Simulation summary

Within the study of doping limits (r2SCAN+rVV10, against HSE06's band edges), cubic Cd3 Se4 Zn1 (space group P-43m) is found to have a n-type doping limit below the conduction-band bottom of -0.69 eV and a p-type doping limit above the valence-band top of -0.19 eV.
The (11-21) surface of hexagonal Au1 In1 La1 (space group P-62m) was studied in r²SCAN (remark: on the AuIn side of (11−21), C next to La, H to In and La), where its barrier to splitting adsorbed CH4 in r2SCAN equals 1.03 eV, its barrier to splitting gaseous CH4 in r2SCAN equals 0.816 eV, its energy of CH4's fragments side by side in r2SCAN equals 0.22 eV and its transition-state energy for splitting CH4 in r2SCAN equals 0.82 eV.